When C-site B (next to 4 V and 2 W) in orthorhombic C2 V1 W1 (space group Pmm2, orthorhombic) (6.25% B-doped) is calculated with DFT-PBEsol, the mean density of states in a window of roughly ±0.4 eV centred on E_F is 0.686 states/eV per atom.